First-principles data

compound & space group & functional & result \\
\hline
SrPtAs & I4$_1$md & r²SCAN & net magnetization 0.0 Bohr magnetons per atom \\
ReOBr$_2$ & C2/m & optB86b-vdW & calculated electronic band gap 0.0 eV \\
LiTh2N3 & Immm & r2SCAN+rVV10 & calculated minimum vertical gap between the valence and conduction bands 1.73 eV \\
thallium fluoride & Pbcm & HSE & calculated electronic band gap 3.6 eV \\
post-perovskite CaPtO$_3$ & - & HSE & net magnetization 0.0 Bohr magnetons per atom \\
SrBi$_7$ & Pm$\bar{3}$m & r2SCAN, from the optical spectrum & free-carrier plasma energy 6.48 eV \\
W4B4C3 & P63/mmc & r²SCAN & density 13.05 g/cm^3; energy above the convex hull of competing phases 75 meV/atom; cohesive energy 7.43 eV/atom; density of states at the Fermi level 0.09 per eV per atom \\
Cu$_3$S$_8$ & R$\bar{3}$ & GGA-PBEsol & cell volume per atom 16 Å³/atom \\